Calculated properties

[DFT (r2SCAN)] amorphous InGaZnO4, O atom (bonded to 1 In, 2 Ga and 1 Zn; 3.70 Å from the defect) at an O vacancy (charge +2; the missing O was bonded to 2 In and 2 Zn; nearest metals Zn at 2.2 Å, In at 2.3 Å, In at 2.4 Å, Zn at 2.5 Å and Zn at 3.4 Å) (remark: not checked against measurements; a learned potential made the glass; without the cell's charged background, about 0.2 eV higher per unit of positive charge; with the core hole its sign may differ): initial-state O 1s core-level shift (CLS) from the mean O binding energy in the defect-free film = -0.08 eV, ΔE_B(O 1s, initial state) with respect to the same site in the defect-free cell = 0.10 eV